Calculated properties

At the PBE level, KLaTi2O6 (space group No. 225) shows a longitudinal speed of sound in a polycrystal of 7.902 km/s, a transverse speed of sound in a polycrystal of 4.545 km/s and an elastic Debye temperature of 653.7 K.
As measured, ScAlO3 (Pnma) has a transverse speed of sound of 4.86 km/s (polycrystal, bulk density 4.15 g/cm3). As measured, ScAlO3 (perovskite, Pnma) has a longitudinal speed of sound of 10.08 km/s (isotropic aggregate value). According to PBEsol, scandium orthoaluminate (space group No. 161) has a longitudinal speed of sound in a polycrystal of 8.947 km/s, a transverse speed of sound in a polycrystal of 5.025 km/s and an elastic Debye temperature of 779.6 K.
According to PBE, MnFeNi2 (space group No. 123) has a longitudinal speed of sound in a polycrystal of 5.566 km/s, a transverse speed of sound in a polycrystal of 2.972 km/s and an elastic Debye temperature of 433.6 K.
According to PET-MAD-S 1.6+D3(BJ) (machine-learned potential), In2Ga3AlAsP5 (space group No. 1) has a longitudinal speed of sound in a polycrystal of 5.418 km/s, a transverse speed of sound in a polycrystal of 3.059 km/s and an elastic Debye temperature of 361.2 K.